{"compound": "alpha-quartz SiO2", "space_group": "P3221", "system": "As on Si's site next to Sn on Si's site, charge +1", "method": "r2SCAN", "remark": "such values missed their lab check", "defect-induced change in the 2p binding energy of one silicon atom 4.2 Å from the center of the defect (initial-state model, relative to the perfect crystal) [eV]": 0.52, "defect-induced change in the 2p binding energy of one silicon atom 4.6 Å from the center of the defect (initial-state model, relative to the perfect crystal) [eV]": 1.14, "defect-induced change in the 1s binding energy of one oxygen atom 5.0 Å from the center of the defect (initial-state model, relative to the perfect crystal) [eV]": 0.81}
{"compound": "fragmentation of surface-bound Mo(NH₂)Cl₂ into surface-bound MoCl₂ and NH₂ on the (001) face of beta-Mo₂N terminated by molybdenum and nitrogen", "method": "r2SCAN+rVV10//rev-vdW-DF2", "remark": "this method puts whole depositions too far uphill", "reaction energy with each species adsorbed separately [eV]": 0.20}
{"compound": "wurtzite AlN with Mg on 12.5% of the cation sites and compensating vacancies on 4.17% of the N sites", "system": "stress-free, one quasi-random Al42Mg6N46 cell", "method": "r2SCAN+rVV10", "vL along c at constant D [km/s]": 10.34}
{"compound": "clean (100) surface of TiN", "system": "reaction AlMe2(OiPr) → AlMe2* + OiPr* (AlMe2(OiPr) = isopropoxodimethylaluminium), A = 1.16 nm² per cell", "method": "optB88-vdW//r2SCAN+rVV10", "remark": "not checked against measurements; a structure isn't fully relaxed", "reaction energy to the adsorbed products, relative to the separated reactants [eV]": -1.20}
{"compound": "gas-phase reaction ZrCl4(AsH3) → ZrCl4 + AsH3", "method": "PBE0-D3(BJ)", "Zr-As bond length to the leaving ligand in the reactant [angstrom]": 2.996, "total Mayer-Wiberg bond order to the leaving ligand": 0.31, "relaxed bond stiffness (inverse compliance) of the bond being cleaved [N/m]": 36, "sum of Bader atomic charges over the leaving ligand in the reactant [e]": 0.09, "vertical electronic dissociation energy (unrelaxed fragments) [kJ mol⁻¹]": 61}
{"compound": "wurtzite-type GaN with magnesium substituted on 16.7% and silicon on 16.7% of the cation sites", "system": "film orientation (0001), +2% biaxial strain, Ga₃₂Mg₈Si₈N₄₈ simulation cell, one quasi-random structure", "method": "LDA", "remark": "not checked against measurements", "vL along c at constant D [km/s]": 8.10}
{"compound": "borophosphosilicate glass with three B and two P to 14 Si (modelled as Si28B6P4O75)", "system": "one NO molecule, at one cell's lowest site, centred 3.1 Å from the nearest atom of the undisturbed glass, closest contact N to O 2.92 Å, at rest", "method": "r2SCAN+rVV10", "remark": "the glass is a bond-switching model; the search can miss sites where the gas takes an electron or reacts", "net Bader charge on the molecule [e]": -0.01, "ratio of the molecule's spin magnetic moment to its gas-phase value": 0.97, "molecular bond length [angstrom]": 1.164, "max. glass-atom displacement [angstrom]": 0.03, "strain energy of the glass network [eV]": 0.00}
{"compound": "OH/4H-SiC(0001) (1 OH on every top-layer Si)", "system": "F atom (bonded to B; accepting an H bond from O; one of 2 alike) of intact adsorbed BF3, adsorption density 1.02 nm⁻²", "method": "HSE06 ΔSCF on r2SCAN+rVV10 geometries", "remark": "not checked against measurements; an idealized termination", "F 1s core-level shift with respect to B-bound F in gaseous BF₃ [eV]": -3.70}
{"compound": "orthorhombic niobium nickel phosphide (NbNiP₂)", "space_group": "Pnma, #62", "system": "r2SCAN-relaxed structure, b < a < c", "method": "PBEsol", "ballistic conductance per unit area across the (001) plane [×10¹⁵ S/m²]": 0.259, "ballistic conductance per unit area across the (100) plane [×10¹⁵ S/m²]": 0.311, "ballistic conductance per unit area across the (010) plane [×10¹⁵ S/m²]": 0.297, "ballistic conductance per unit area across the (110) plane [×10¹⁵ S/m²]": 0.312, "ballistic conductance per unit area across the (101) plane [×10¹⁵ S/m²]": 0.312, "ballistic conductance per unit area across the (011) plane [×10¹⁵ S/m²]": 0.294}
{"compound": "gas-phase DI channel e⁻ + Ta(O)H → 2e⁻ + TaH⁺ + O", "method": "r2SCAN-D4//ωB97X-D3(BJ)", "remark": "not checked against measurements; a ground state's spin is unsure", "thermodynamic threshold energy at 0 K [eV]": 15.50}
{"compound": "amorphous InGaZnO4 (cooled at 270 K/ps)", "system": "O atom (bonded to 2 In, 1 Ga and 1 Zn; 2.44 Å from the defect) at interstitial H (charge -1; as H on metal; nearest metals Ga at 1.7 Å, Zn at 1.8 Å, Zn at 2.6 Å, In at 3.0 Å and Ga at 3.1 Å)", "method": "r2SCAN", "remark": "such values missed their lab check; a learned potential made the glass; usually not the lowest form at this charge", "¹⁷O quadrupolar coupling constant C_Q [MHz]": 1.86, "quadrupole asymmetry parameter η": 0.75}
{"compound": "Al-terminated CsCl-type NiAl(111) with one adsorbed C atom per cell", "system": "128 Å² surface cell", "method": "LAK + Boltzmann transport", "remark": "the same calculation in r2SCAN missed its lab check on pure metals", "drift-momentum loss fraction 1 − p on electron scattering (specular = 0)": 0.844, "thickness-normalized surface resistivity contribution, Δρ·t per surface, thick film [μΩ cm nm]": 13.39, "cross section for diffuse scattering per defect [Å²]": 8.4, "increase in ρt over the clean surface, normalized to 1 defect per nm² [μΩ cm nm]": 1.33}